Within LAK with a full core hole on r2SCAN geometries, an O atom (neighbours Ga at 1.84 Å (which has 4 O), In at 2.10 Å (6 O), In at 2.20 Å (5 O)) in a-InGaZnO₄ (undefected host, quenched structure no. 5, broadening width 1 eV, energies corrected to reproduce the experimental peak in ZnO) (remark: not checked against measurements; a learned potential made the glass) is found to have a maximum cross-section σ_max of the 1st of 4 O K-edge absorption peaks of 1.04 Mb, a σ_abs at O K-edge peak 2 of 4 of 0.86 Mb, an oxygen K-edge X-ray absorption cross section at peak 3 of 4 of 0.69 Mb and an O K-edge NEXAFS peak height (absolute cross section, 4th of 4 peaks) of 0.39 Mb.